* Ga7As5Sb2 (R3m): hybrid DFT (HSE06) formation energy -0.37 eV/atom
* RuHf2Si2 (P4/mbm), neutral v_Hf center, 30 atoms per supercell: BLYP density of states within about 0.4 eV of the Fermi level 0.447 states/eV per atom
* Al3Pd5 (P63/mcm), neutral Xe_i center, 32 atoms per supercell: DFT (PBEsol) density of states within about 0.4 eV of the Fermi level 0.295 states/eV per atom
* Bi2La3Se, (10-10) film, thickness t ≈ 12 Å (ordered-cell indices), As substitution at the outermost Bi sites: hybrid DFT (HSE06) work function 2.89 eV
* chromium oxide trifluoride (CrOF3) (P41), Mn_Cr center, 1-in-8 replacement: r2SCAN0 calculated widest gap near the Fermi level 4.290 eV, calculated gap between filled and empty levels 4.290 eV, net spin moment of the cell 9 μB, largest spin moment on one atom 2.668 μB
* TiHfTe6 (P1): SG4 (remark: doubtful: it includes the strain energy of another functional's geometry) formation energy -0.55 eV/atom
* Sc6RuP2 (P31m), Hf substituting for Sc (11-fold site), 1 in 18: DFT (r2SCAN) substitution energy 0.28 eV
* Al2MoW5 (P-4m2): HSE03+SOC density of states within about 0.4 eV of the Fermi level 0.356 states/eV per atom